First-principles data

1. MgLaSc2Pd4 [R-3m], (11-20) surface, 4.6 Å film: DFT (r2SCAN) surface energy 1.1 J/m²
2. (010) CoCu$_{2}$Sc$_{3}$ surface [Cmmm, No. 65], 13.4 Å film: hybrid DFT (HSE06) (remark: doubtful: it includes the strain energy of another functional's geometry) surface energy 1.3 J/m²
3. NbPtS3Se [Pm], neutral Pt vacancy, 24-atom cell: LAK density of states within about 0.4 eV of the Fermi level 0.075 states/eV per atom
4. AgAl [P3m1, No. 156], substitutional Au on the Ag site (Au$_{\mathrm{Ag}}$) (site 3 of 3), 16.7% Au: HSE03 density of states within about 0.4 eV of the Fermi level 0.256 states/eV per atom
5. Al$_{4}$Ni$_{2}$PtRu [P4/mmm, No. 123], substitutional Cu on the Ni site (Cu$_{\mathrm{Ni}}$) (site 1 of 2), 1 in 8: hybrid DFT (HSE06) substitution energy 0.9 eV
6. GeO$_{8}$Zr$_{3}$ [I$\bar{4}$2m, No. 121], substitutional Hf on the Zr site (Hf$_{\mathrm{Zr}}$) (8-fold site), 1 in 6: DD-RSH-CAM computed widest gap near the Fermi level 6.756 eV, computed gap between filled and empty levels 6.756 eV
7. Ge$_{2}$LaPt [Cmcm, No. 63]: SG4 (remark: doubtful: it includes the strain energy of another functional's geometry) energy of formation -1.0 eV per atom
8. CoCr$_{2}$GaO$_{6}$ [R3, No. 146]: WC largest spin moment on one atom 2.733 μB